With r2SCAN+rVV10, we obtain for Pt2TeS6 (space group No. 162) a bare plasma frequency ω_pl of 0.65 eV, a root mean square (RMS) electron velocity on the Fermi surface of 2.17 ×10⁵ m/s and a figure of merit ρ_0λ of 263 ×10⁻¹⁶ Ω m².

With r2SCAN+rVV10, we obtain for Tl3TbY2Te6 (space group C2/m) a volume per atom of 34.1 A^3/atom.

Calculations on Ti3Mn5Ca5Sr3O24 (space group No. 1) with r2SCAN+U yield a closest Mn–O contact distance of 1.86 Å, a closest Ti–O contact distance of 1.91 Å, a closest Ca–O contact distance of 2.37 Å and a closest Sr–O contact distance of 2.46 Å.

Calculations on Sn2Ta3Ti3 (space group No. 155) with DFT (r2SCAN) yield an electronic density of states N(E_F) with SO coupling of 1.23 per eV per atom.